First-principles data

Ti₉In₄C₆ in R3̄m
functional: r2SCAN
mass density: 6.04 g cm⁻³
E_hull (compound itself excluded from the hull): 18 meV per atom
cohesive energy (E_coh): 5.95 eV/atom
DOS at the Fermi level: 0.32 per eV per atom

Cu₄Ge in I4/m
functional: r2SCAN
mass density: 8.94 g cm⁻³
E_hull (compound itself excluded from the hull): 16 meV per atom
cohesive energy (E_coh): 3.87 eV/atom
DOS at the Fermi level: 0.25 per eV per atom

BaIr₄Al₄ in P4/nmm
functional: r2SCAN+rVV10
mass density: 10.91 g cm⁻³
E_hull (compound itself excluded from the hull): 33 meV per atom
cohesive energy (E_coh): 6.16 eV/atom
DOS at the Fermi level: 0.22 per eV per atom

CaFeSnSb₂(PO₄)₆ in R3
functional: r2SCAN+U
mass density: 3.77 g cm⁻³
E_hull (compound itself excluded from the hull): 17 meV per atom

ilmenite-type CuVO₃ in R3̄
functional: r2SCAN+U
mass density: 5.47 g cm⁻³
E_hull (compound itself excluded from the hull): 16 meV per atom

AlSbO₄ in P2/c
functional: r2SCAN+rVV10
mass density: 5.93 g cm⁻³
cohesive energy (E_coh): 5.37 eV/atom

BaWS₄ in I4₁/acd
functional: r2SCAN
mass density: 3.93 g cm⁻³
E_hull (compound itself excluded from the hull): -8 meV per atom
cohesive energy (E_coh): 4.93 eV/atom

Ca₂NF in I4₁/amd
functional: r2SCAN
mass density: 3.07 g cm⁻³
E_hull (compound itself excluded from the hull): -71 meV per atom
cohesive energy (E_coh): 4.72 eV/atom